Calculated properties

We ran r²SCAN on YZrAg [Cmcm, no. 63] and found that its reflectance at 450 nm is 54 %, its reflectance at 550 nm is 56 %, its reflectance at 633 nm is 57 % and its reflectance at 650 nm is 57 %.
When MgPt₄Zn₈ [I4/mmm, no. 139] is calculated with r²SCAN, the reflectance at 450 nm is 47 %, the reflectance at 550 nm is 62 %, the reflectance at 633 nm is 71 % and the reflectance at 650 nm is 72 %.
When Nb5Ru6Ga [C2/m] is calculated with r²SCAN, the reflectance at 450 nm is 59 %, the reflectance at 550 nm is 58 %, the reflectance at 633 nm is 58 % and the reflectance at 650 nm is 58 %.
We ran r²SCAN on Ca₂Rh₄InGe₃ [P4̄m2, no. 115] and found that its reflectance at 450 nm is 51 %, its reflectance at 550 nm is 56 %, its reflectance at 633 nm is 61 % and its reflectance at 650 nm is 62 %.
When HfNiAu [Cmcm, no. 63] is calculated with r²SCAN, the reflectance at 450 nm is 49 %, the reflectance at 550 nm is 44 %, the reflectance at 633 nm is 42 % and the reflectance at 650 nm is 42 %.
We ran r²SCAN on Sr₂Au₇Sb [P4̄m2, no. 115] and found that its reflectance at 450 nm is 46 %, its reflectance at 550 nm is 53 %, its reflectance at 633 nm is 62 % and its reflectance at 650 nm is 62 %.
We ran r²SCAN on La₄AgN [Pmmn, no. 59] and found that its reflectance at 450 nm is 44 %, its reflectance at 550 nm is 55 %, its reflectance at 633 nm is 54 % and its reflectance at 650 nm is 54 %.
We ran r²SCAN on Sr₂ZnIn₃ [Pmm2, no. 25] and found that its reflectance at 450 nm is 40 %, its reflectance at 550 nm is 56 %, its reflectance at 633 nm is 70 % and its reflectance at 650 nm is 71 %.
When Mg₇Ag₂In [P3m1, no. 156] is calculated with r²SCAN, the reflectance at 450 nm is 78 %, the reflectance at 550 nm is 75 %, the reflectance at 633 nm is 71 % and the reflectance at 650 nm is 69 %.
We ran r²SCAN on Ti₃Fe₅ [P4/mmm, no. 123] and found that its reflectance at 450 nm is 49 %, its reflectance at 550 nm is 48 %, its reflectance at 633 nm is 50 % and its reflectance at 650 nm is 50 %.
When RuSi [P21/c] is calculated with r²SCAN, the reflectance at 450 nm is 50 %, the reflectance at 550 nm is 46 %, the reflectance at 633 nm is 43 % and the reflectance at 650 nm is 42 %.
When Ti₄CuGa [Cmmm, no. 65] is calculated with r²SCAN, the reflectance at 450 nm is 51 %, the reflectance at 550 nm is 56 %, the reflectance at 633 nm is 58 % and the reflectance at 650 nm is 59 %.
We ran r²SCAN on La2RhPd3Sb4 [P-4m2] and found that its reflectance at 450 nm is 42 %, its reflectance at 550 nm is 48 %, its reflectance at 633 nm is 50 % and its reflectance at 650 nm is 49 %.
We ran r²SCAN on Y₃Ga₃Ge₂ [Cmcm, no. 63] and found that its reflectance at 450 nm is 49 %, its reflectance at 550 nm is 50 %, its reflectance at 633 nm is 51 % and its reflectance at 650 nm is 50 %.
We ran r²SCAN on ScPd₂Al₂ [C2/m, no. 12] and found that its reflectance at 450 nm is 43 %, its reflectance at 550 nm is 49 %, its reflectance at 633 nm is 52 % and its reflectance at 650 nm is 52 %.
When Y₂Zn₆Al [C2/m, no. 12] is calculated with r²SCAN, the reflectance at 450 nm is 54 %, the reflectance at 550 nm is 56 %, the reflectance at 633 nm is 57 % and the reflectance at 650 nm is 57 %.